{"compound": "Ta at the Σ5 (310)[001] symmetric tilt grain boundary in fcc Rh", "system": "substituting on the most compressed Rh site, one solute atom per 0.91 nm²", "method": "r2SCAN", "remark": "this method missed its lab check", "segregation energy from substitutional solution in bulk rhodium (negative when the solute is bound) [eV]": -0.23}